Ni8W (I4/mmm), +2.4% uniaxial strain along [100], other dimensions held | GGA-PBEsol | mean density of states in a window of roughly ±0.2 eV centred on EF: 1.248 states/eV per atom | strain energy per atom: 7.637 meV atom⁻¹ | stress along the uniaxial loading direction (positive for tension): 8.892 GPa